Simulation summary

Na₂AgSc₃Se₆ (space group P3̄1m) was studied in a fit to the RPA's screening (on r2SCAN's bands), where its inverse range of the screening equals 1.24 Å⁻¹.

The (001) facet of Nd₂PtO₄ (space group I4/mmm) was studied in r2SCAN (remark: perhaps lowered by a distortion), where its surface energy equals 1.19 J/m².

Ba₁₆MnHf₇O₃₂ (space group P4/mmm) was studied in PBE0 (remark: the magnetic order is undecided), where its net moment equals 0.05 μB per atom.

Hg4SiS6 (space group Cc) was studied in HSE06, where its calculated band gap equals 1.28 eV.

Within r2SCAN+rVV10, Ag2Ga2Te3Se (space group C2) is found to have a density of 5.92 g/cm³, an energy above competing phases of 9 meV/atom and a cohesive energy of 3.17 eV/atom.

The (011) facet of InVO₄ (space group Cmcm) was studied in r2SCAN, where its adsorption energy of H2O equals -1.27 eV.

Within HSE06, Ga₃VO₇ (space group R3m) is found to have a calculated least direct gap of 5.02 eV.

V_O⁰ in MnIrO₄ (space group I4₁md) was studied in r2SCAN, where its change of the net moment by a vacancy equals 0.00 μB.

Within r2SCAN, CaCuGe₃ (space group Cmmm) is found to have an energy of formation of -0.31 eV per atom.

Within r2SCAN, Ag₃Sn₄Se₈ (space group C2/m) is found to have a calculated band gap of 0.00 eV.

Ga₂GeS (space group I4̄2d) was studied in r2SCAN+rVV10, where its energy of formation equals -0.37 eV per atom.

Ba2ZnUO6 (space group Fm-3m) was studied in r2SCAN+rVV10, where its density equals 7.65 g/cm³, its energy above competing phases equals -19 meV/atom and its cohesive energy equals 6.00 eV/atom.

LiPtGa (space group P6₃/mmc) was studied in r2SCAN, where its net moment equals 0.00 μB per atom.

Mn₆GeSi (space group P4/mmm) was studied in r2SCAN, where its shear modulus equals 93 GPa and its Young's modulus equals 228 GPa.

The (10-1) surface of MnCo4Sn6 (space group Cm) was studied in RPBE, where its adsorption energy of H by RPBE equals -0.77 eV, its adsorption energy of S by RPBE equals -1.866 eV and its adsorption energy of H less that of S by RPBE equals 1.10 eV.

LuIrSi (space group Pnma) was studied in r2SCAN, where its energy of formation equals -1.18 eV per atom.